Calculated properties

Task: estimate the r2SCAN meta-GGA result for Sc4GeS2 (space group Cmcm) (element: H).
Answer: mean hydrogen binding energy at interstitial sites 1.12 eV, ΔV/V0 on H insertion 0.4 %, hydrogen uptake in atoms per formula unit 1 and energy above competing phases after full H insertion 13 meV atom⁻¹

Q: What does r2SCAN meta-GGA give for Pt7Pd (space group Fm-3m) (element: H)?
A: The mean hydrogen binding energy at interstitial sites is -0.21 eV, the ΔV/V0 on H insertion is 19.7 % and the hydrogen uptake in atoms per formula unit is 6.

Task: estimate the r2SCAN meta-GGA result for double perovskite WMgBa2O6 (element: H).
Answer: mean hydrogen binding energy at interstitial sites -0.41 eV and ΔV/V0 on H insertion 47.9 %